Simulation summary

Formula & System & Functional & Remark & Result \\
\hline
S-doped GaAs (F-43m, 8.1×10²⁰ cm⁻³, 3.7% of As sites substituted) & periodic array of neutral dopants, at the undoped r2SCAN lattice, no spin-orbit coupling & HSE06 on r²SCAN geometries & not checked against measurements & number of free electrons donated by each dopant atom 1; calculated undoped host band gap 1.318 eV \\
Sb-doped 4H-SiC (P6₃mc, 1.0×10²¹ cm⁻³, 2.08% of Si sites substituted) & periodic array of neutral dopants, site beside 4 C (hexagonal), at the undoped r2SCAN lattice, site symmetry 3m, no spin-orbit coupling & HSE06 on r²SCAN geometries & not checked against measurements; another form is close in energy, and other methods may prefer it & number of free electrons donated by each dopant atom 1 \\
heavily Si-doped ZnO (P6₃mc) at a doping level of 5.9×10²⁰ cm⁻³ (1.39% of Zn replaced) & periodic array of neutral dopants, at the undoped r2SCAN lattice, no spin-orbit coupling & DFT (r2SCAN) & not checked against measurements & number of free electrons donated by each dopant atom 2 \\
InGaZnO4 (R3m) with Al on 25% of the Zn sites (3.1×10²¹ cm⁻³) & crystal with Ga and Zn in separate layers, periodic array of neutral dopants, at the undoped r2SCAN lattice, no spin-orbit coupling & LAK on r²SCAN geometries & not checked against measurements & number of free electrons donated by each dopant atom 1 \\
β-Ga2O3 (space group C2/m) doped with 1.6×10²¹ cm⁻³ Zr (4.17% substitution on the Ga sublattice) & periodic array of neutral dopants, site beside 6 O, at the undoped r2SCAN lattice, site symmetry m, no spin-orbit coupling & TASK on r²SCAN geometries & not checked against measurements & number of free electrons donated by each dopant atom 1 \\
crystalline InGaZnO4 (R3m) containing 7.7×10²⁰ cm⁻³ of substitutional Ge on 6.25% of the In positions & crystal with Ga and Zn in separate layers, periodic array of neutral dopants, at the undoped r2SCAN lattice, no spin-orbit coupling & TASK on r²SCAN geometries & not checked against measurements & number of free electrons donated by each dopant atom 1 \\
SnO2 (P42/mnm) with W on 4.17% of the Sn sites (1.1×10²¹ cm⁻³) & periodic array of neutral dopants, at the undoped r2SCAN lattice, no spin-orbit coupling & TASK on r²SCAN geometries & not checked against measurements; one dopant per cell can't show mixed charge states; dopant states pin the Fermi level, so the carrier count is an estimate & number of free electrons donated by each dopant atom 0.43 \\
R3m InGaZnO4 with 25% of the Zn atoms replaced by Zr (3.1×10²¹ cm⁻³) & crystal with Ga and Zn in separate layers, periodic array of neutral dopants, at the undoped r2SCAN lattice, no spin-orbit coupling & DFT (r2SCAN) & not checked against measurements & number of free electrons donated by each dopant atom 2 \\